DFT results

Calculations on YMg2Al (P4/mmm, no. 123) with r2SCAN yield a reflectance (450 nm) of 56 %, a reflectance (550 nm) of 55 %, a reflectance (633 nm) of 55 % and a reflectance (650 nm) of 55 %.
Calculations on Pu(HSO4)2(SO4) (P-1, no. 2) with r2SCAN+U yield a magnetisation of 0.22 T.
With r2SCAN, we obtain for LaRh2B2 (I4/mmm, no. 139) an absorption of a small sphere in water (400 to 700 nm) of 16 μm²/μm³ and an absorption of a small sphere in water (700 to 1350 nm) of 5.7 μm²/μm³.
With r2SCAN, we obtain for SrHfIr2Al (I-4m2, no. 119) a volume of 20.8 Å³ per atom.
With r2SCAN+U, we obtain for CaFe2SnO6 (R3, no. 146) an electrons per atom (filled shells, Fe 3d) of 5.7, a band centre from the valence band top (filled shells, Fe 3d) of -5.43 eV, an electrons per atom (filled shells, Sn 5s) of 0.6, a band centre from the valence band top (filled shells, Sn 5s) of -6.32 eV, an electrons per atom (filled shells, Sn 5p) of 0.9 and a band centre from the valence band top (filled shells, Sn 5p) of -3.88 eV.
Calculations on La5Mg2Al (I4/mmm, no. 139) with r2SCAN yield a quadrupole coupling size (Al) of 1.17 MHz and a highest NQR line (Al) of 0.350 MHz.
Calculations on Zr3CTe (Cmcm, no. 63) with r2SCAN yield a resistivity times mean free path along worst axis of 52.8 ×10⁻¹⁶ Ω m².
With r2SCAN, we obtain for ErZnGa (P63/mmc, no. 194) a bulk modulus of 84 GPa.